DFT results

Calculations on the recoil ejection of Mo from the surface of clean Mo(100) + 5.1 N/nm² (0 K, 0.79 nm² cell, one trajectory: Mo kicked outward along the normal with 7.589 eV, 9 Mo-Mo and 2 Mo-N bonds to the surface, 0.44 Å below the topmost atom) with r²SCAN molecular dynamics yield a force pulling the Mo back (at 14.81 fs) of 3.28 eV/Å, a force pulling the Mo back (at 28.15 fs) of 3.01 eV/Å, a force pulling the Mo back (at 47.8 fs) of 3.03 eV/Å, a force pulling the Mo back (at 70.25 fs) of 2.13 eV/Å, a force pulling the Mo back (at 98.32 fs) of 1.19 eV/Å and a force pulling the Mo back (at 137.62 fs) of 0.72 eV/Å.